DFT results

CuNi3Ag2Sn2 (Pmm2) by PBE => density 9.416 g/cm3, mean NN distance 2.643 Å, a-axis length 4.149 Å, b-axis lattice constant 4.207 Å, lattice parameter c 6.999 Å, mean bond length between the Cu site and its 12 nearest neighbours 2.759 Å
RuNi (P4/mmm), in the unit cell of RuIr by PBE (remark: without LO-TO splitting) => top zone-centre optical mode 137 cm-1
WSeTe, sheet by HSE06 (remark: doubtful) => CBM depth below vacuum 3.14 eV
lithium niobite (LiNbO2), -1% (11-20) biaxial strain by optB88-vdW => electron band mass 1.46 m0